Simulation summary

crystal, space group, case, method, result
Sc4Rh2Pt, R-3m, -, DFT (r2SCAN), EFG tensor eigenvalue Vzz for Pt -1.69 ×10²¹ V/m²; asymmetry parameter η of the Pt EFG tensor 0.00
HfFeB4, Cmmm, -, r2SCAN + SOC, magnetic anisotropy energy density 0.083 MJ/m³; magnetocrystalline anisotropy energy 0.027 meV per magnetic atom
Sr2BiV3O11, P-1, "Mn_V, most favourable growth environment for this defect, position 2i, (x, y, z) = (0.14, 0.11, 0.84)", r2SCAN with HSE06 band edges, defect formation energy at the valence band maximum (q = +2) -1.31 eV; defect formation energy at the valence band maximum (q = +1) -0.35 eV; defect formation energy at the valence band maximum (q = 0) 1.19 eV; defect formation energy at the valence band maximum (q = -1) 4.14 eV; defect formation energy at the valence band maximum (q = -2) 7.29 eV
α-Na2MgPb, -, holes, HSE06 + SOC, Seebeck coefficient S at T = 300 K and doping concentration 1e+18 cm⁻³ 4 μV/K; Seebeck coefficient S at T = 300 K and doping concentration 1e+21 cm⁻³ 18 μV/K
La4Ir, I4_1/amd, 193Ir nuclear gamma resonance (NGR) spectrum, DFT (r2SCAN), quadrupole splitting (QS) at the Ir site -8.41 mm/s; EFG tensor eigenvalue Vzz for Ir -54.5 ×10²¹ V/m²; asymmetry parameter η of the Ir EFG tensor 0.00
C6H6Br2, P3_221, -, r2SCAN+rVV10 shifted to the HSE06 gap, Abbe coefficient 6.6
Mo5C2, C2/c, -, DFT (r2SCAN), minimum unscreened plasma energy over polarizations 3.25 eV
Mg3Pt2Ge2, Pbcm, -, DFT (r2SCAN), EFG tensor eigenvalue Vzz for Pt 18.1 ×10²¹ V/m²; asymmetry parameter η of the Pt EFG tensor 0.62